Compound, System, Theory, Remark, Height-matched single-line IR intensity gained per simulation cell [km/mol]
"H-saturated Si(100)-2×1 (two H per dimer, one on each Si)", "gain peak (mostly the antisymmetric C-H stretch of CH3 bonded to O) in the infrared difference spectrum (after less before, reacting groups only, field normal to the surface, 20 cm-1 line width) of the step Si-H* + Hf(MeCp)2Me(OMe) → Si-Hf(MeCp)2(OMe)* + CH4, computational cell 1.2 nm² in area", r²SCAN+rVV10, not checked against measurements; the product may have lower forms, 9.6
hydroxylated α-Al2O3(0001) (15.3 bridging OH/nm²), "gain peak (mostly the O-H stretch of hydrogen-bonded OH bonded to two Al; the higher in wavenumber of 2 such) in the infrared difference spectrum (after less before, reacting groups only, field normal to the surface, 20 cm-1 line width) of the step O-H* + Si(nPr)Cl3 → O-Si(nPr)Cl2* + HCl, computational cell 1.4 nm² in area", r²SCAN+rVV10, not checked against measurements; the product may have lower forms, 120
β-Si3N4(0001) with 6.0 NH2 and 6.0 NH per nm², "gain peak (mostly the antisymmetric N-H stretch of weakly hydrogen-bonded NH2 bonded to Si) in the infrared difference spectrum (after less before, reacting groups only, field normal to the surface, 20 cm-1 line width) of the step N-HfCl3* + N2H4 → N-HfCl2(NHNH2)* + HCl (earlier: HfCl4 binds at N-H and loses Cl as HCl), 1.5 nm² cell", r²SCAN+rVV10, not checked against measurements; the product may have lower forms, 5.4
bare Ir(111), "gain peak (mostly the antisymmetric C-H stretch of CH3 bonded to C) in the infrared difference spectrum (after less before, reacting groups only, field normal to the surface, 20 cm-1 line width) of the step Ru(EtCp)2 → C14H17Ru* + H* (Ru(EtCp)2 dissociates at a C-H bond of an ethyl's CH3), 1.0 nm² cell", r²SCAN+rVV10, not checked against measurements; the product may have lower forms, 6.2
bare Mo(110), "gain peak (mostly the bend of CH bonded to two C and two Mo) in the infrared difference spectrum (after less before, reacting groups only, field normal to the surface, 20 cm-1 line width) of the step C5H5* → C5H4* + H* (earlier: Cp is adsorbed alone), 1.1 nm² cell", r²SCAN+rVV10, not checked against measurements; the product may have lower forms, 1.4
"hydroxylated α-cristobalite SiO2(101) (single silanols, 4.9 OH/nm²)", "gain peak (mostly the C-H stretch of CH bonded to two C and Hf) in the infrared difference spectrum (after less before, reacting groups only, field normal to the surface, 20 cm-1 line width) of the step O-H* + Hf(MeCp)2Me(OMe) → O-Hf(MeCp)2Me* + MeOH, computational cell 1.6 nm² in area", r²SCAN+rVV10, not checked against measurements; the product may have lower forms, 4.1